Calculated properties

A Tl-for-Cd substitution (Tl_Cd) in ZnCdSi2As4 (I-4) (substituted fraction x = 1/5) was studied in r²SCAN+rVV10 (remark: doubtful: it includes the strain energy of another functional's geometry), where its substitution energy equals 1.67 eV.

A Sn-for-Ga substitution (Sn_Ga) (next to 6 Mg and 3 Sc) in GaScMg (P31m) (substituted fraction x = 1/9) was studied in MS0 (remark: doubtful: it includes the strain energy of another functional's geometry), where its substitution energy equals 0.24 eV.

Within MACE-MPA-0 (machine-learned potential), a Sn-for-Ga substitution (Sn_Ga) (6-fold site) in Ga2GeO5 (Pnnm) (substituted fraction x = 1/8) is found to have a substitution energy of 0.90 eV.

An Al-for-Pb substitution (Al_Pb) in Pb4CaS5 (I4/m) (substituted fraction x = 1/12) was studied in DFT-r2SCAN, where its substitution energy equals 0.45 eV.

Within DFT-r2SCAN, a Zn-for-Ge substitution (Zn_Ge) (5-fold site) in AlCu4Y2Ge3 (C222) (substituted fraction x = 1/9) is found to have a substitution energy of 0.97 eV.

Within DFT-r2SCAN, a Zr-for-La substitution (Zr_La) in Ag6La2Ca (P6/mmm) (substituted fraction x = 1/6) is found to have a substitution energy of 1.36 eV.

A Ge-for-P substitution (Ge_P) in ordered AlP0.25As0.75 (I-42m) (substituted fraction x = 1/5) was studied in r²SCAN+rVV10, where its substitution energy equals 2.51 eV.

Within DFT-r2SCAN, a W-for-Zr substitution (W_Zr) in AlB2-type zirconium boride (substituted fraction x = 1/8) is found to have a substitution energy of 2.85 eV.

Within AM05, a Pd-for-Li substitution (Pd_Li) in LiSb3O8 (P21/c) (substituted fraction x = 1/4) (remark: doubtful: it includes the strain energy of another functional's geometry) is found to have a substitution energy of 4.86 eV.

Within vdW-DF, C substituting for B in BaIr2B2 (I4/mmm) (1 in 10) (remark: doubtful: it includes the strain energy of another functional's geometry) is found to have a substitution energy of 1.68 eV.

Within DFT-PBEsol, Mn substituting for Sc (14-fold site) in Sc5Ge3 (Fmmm) (1 in 20) is found to have a substitution energy of 1.24 eV.

Within PET-OMAD-S (machine-learned potential), a Si-for-Al substitution (Si_Al) in AlPd9Ti2 (P4/mmm) (substituted fraction x = 1/4) is found to have a substitution energy of 0.78 eV.

Within DFT-HSE06, a Cd-for-Pd substitution (Cd_Pd) (next to 6 Al and 7 Pd) in Al3Pd5 (Pbam) (substituted fraction x = 1/20) is found to have a substitution energy of 2.02 eV.

A Eu-for-La substitution (Eu_La) in RuLa2BaO6 (R-3) (substituted fraction x = 1/8) was studied in SevenNet-0 (machine-learned potential), where its substitution energy equals 1.27 eV.

Within DFT-PBEsol, a Cs-for-Rb substitution (Cs_Rb) in CuRbO2 (C2/c) (substituted fraction x = 1/8) is found to have a substitution energy of 0.00 eV.

A Pt-for-Co substitution (Pt_Co) (next to 4 Al, 4 Co and 4 Ta) in Al3Co3Ta2 (P-4m2) (substituted fraction x = 1/12) was studied in DFT-r2SCAN (remark: doubtful: it includes the strain energy of another functional's geometry), where its substitution energy equals -1.37 eV.